DFT results

DFT-HSE06 predicts that the Ga(Ge) defect in triclinic Ge₄SeS₃ (P1̄, triclinic) (ordered alloy, Wyckoff position 2i, coordinated by 3 S at an average distance of 2.44 Å) has a distance from the Ga atom to its nearest neighbour, S (charge +1) of 2.28 Å, a displacement of the Ga atom from the lattice site (charge +1) of 0.35 Å, a distance from the Ga atom to its nearest neighbour, S (charge 0) of 2.40 Å, a displacement of the Ga atom from the lattice site (charge 0) of 0.12 Å, a distance from the Ga atom to its nearest neighbour, S (charge -1) of 2.60 Å and a displacement of the Ga atom from the lattice site (charge -1) of 0.22 Å.